Simulation summary

| formula | case | method | remark | ionization potential (IP) [eV] |
|---|---|---|---|---|
| ordered Sn₀.₅Ge₀.₅S | 2D sheet, uniaxial ΔL/L0 = -1.5% along the in-plane direction orthogonal to a shortest lattice vector | DFT-LDA | - | 5.09 |
| ordered In₀.₅Ga₀.₅S | 2D sheet | PBE0@PBE | doubtful | 7.44 |
| ordered BiInSe₀.₅Te₂.₅ | 2D sheet | PW91 | doubtful | 4.98 |
| magnesium scandium selenide | 2D sheet | DFT (PBEsol) | - | 5.62 |
| Ga2TeSe | sheet | DFT (PBE) | doubtful | 5.19 |
| molybdenum diselenide | 2D sheet | PBE0@PBE | - | 5.86 |
| ordered In₀.₅Ga₀.₅Te | 2D sheet | optB88-vdW | doubtful | 5.45 |
| chromium thiophosphate | 2D sheet, +1% in-plane biaxial strain | rVV10 | - | 5.83 |
| TlTeCl | 2D sheet | DFT (PBE) | - | 6.56 |
| In2SeS | sheet, +4.8% uniaxial strain along a shortest lattice vector, other dimensions held | HSE06@PBE | doubtful | 6.49 |
| Mg₂SnSe₆S | 2D sheet | DFT (PBE) | doubtful | 6.20 |
| indium monotelluride | 2D sheet | DFT (PBE) | - | 5.41 |
| bismuth telluride | 2D sheet | optB88-vdW | - | 5.60 |
| tin monosulfide | 2D sheet | PW91 | - | 4.81 |
| AsTeCl | sheet | DFT-LDA | - | 5.75 |
| CaPb3I8 | sheet, +0.75% biaxial strain in its plane | r2SCAN+rVV10 | - | 6.68 |
| ordered GaTe₀.₅Se₀.₂₅S₀.₂₅ | 2D sheet | DFT-LDA | doubtful | 5.68 |
| GeSSe | 2D sheet, +1.6% in-plane biaxial strain | DFT (PBEsol) | doubtful | 5.77 |
| ZrSSe | 2D sheet | DFT (PBEsol) | - | 5.78 |
| lithium tetrachloroaluminate | 2D sheet, cell parameters taken from LiGaCl₄ | HSE06 hybrid DFT | - | 8.75 |
| BiSbSe₃ | 2D sheet, uniaxially strained by +2% along a shortest lattice vector | r2SCAN+D3(BJ) | doubtful | 5.93 |
| LiGaSSe | 2D sheet, cell parameters taken from InGaSSe | HSE06 hybrid DFT | doubtful | 3.94 |
| ordered W₀.₅Mo₀.₅S₂ | 2D sheet, +1.5% in-plane biaxial strain | PBEsol+SOC | - | 5.76 |
| ordered In₀.₅Ga₀.₅Se | 2D sheet, uniaxial ΔL/L0 = -1.6% along the in-plane direction orthogonal to a shortest lattice vector | HSE06+D3(BJ) | doubtful: the step to a band edge, which was taken from another method's bands, may not hold here | 6.37 |
| SnBiSbS4 | sheet | DFT (PBE) | doubtful | 5.96 |
| Bi2Se3 | sheet, +2% biaxial strain in its plane | DFT (PBE) | - | 6.05 |
| titanium disulfide | 2D sheet, cell parameters taken from SnS₂ | HSE06 hybrid DFT | - | 6.95 |
| PTeAsSe₂ | 2D sheet, uniaxial ΔL/L0 = +1.5% along the in-plane direction orthogonal to a shortest lattice vector | HSE06 hybrid DFT | doubtful: the k-points may have missed a band edge, or a crossing of bands | 4.97 |
| GaS | sheet | DFT-LDA | - | 6.40 |
| tin diselenide | 2D sheet | DFT-LDA | - | 6.10 |
| ordered WS₁.₅Se₀.₅ | 2D sheet, uniaxially strained by -1.5% along a shortest lattice vector | r2SCAN meta-GGA | doubtful | 5.46 |
| GeBi₂Te₄ | 2D sheet, +1% in-plane biaxial strain | DFT (PBEsol) | doubtful | 5.29 |